{"compound": "4H polytype of SiC containing 10^20.5 Al dopant atoms/cm³ after 1750 °C growth in a 10^−4 bar hydrogen ambient with anion share 0.8 followed by annealing at 1675 °C", "method": "Our DFT code (r2SCAN)", "remark": "hydrogen from H2 or its compound with the anion, whichever gives it the lower chemical potential", "log10 of the holes per cm³": 20.50, "log10 of the solubility per cm³": 20.20, "supersaturation [eV]": 0.277}
{"compound": "GaAs with 25% AlAs, doped with 10^18.6 cm⁻³ Be and 10^17.55 cm⁻³ Te, grown at 400 °C with anion share 1 and 10^−1 bar of hydrogen, annealed at 400 °C", "method": "Our DFT code (r2SCAN)", "log10 of the holes per cm³": 18.56, "supersaturation [eV]": 0.00282}
{"compound": "SiGe alloy (Ge content: 45%, B concentration: 10^19.87/cm³, growth: 900 °C in 10^0 bar hydrogen, post-growth anneal: 625 °C)", "method": "VASP (PBEsol with hybrid band edges)", "log10 of the holes per cm³": 19.87, "supersaturation [eV]": 0.257}
{"compound": "SnSe, doped with 10^18.92 cm⁻³ Na, grown at 450 °C with anion share 1", "method": "Our DFT code (r2SCAN)", "log10 of the holes per cm³": 19.89, "log10 of the compensating charge per cm³": 13.13, "log10 of the solubility per cm³": 20.29, "supersaturation [eV]": -0.293}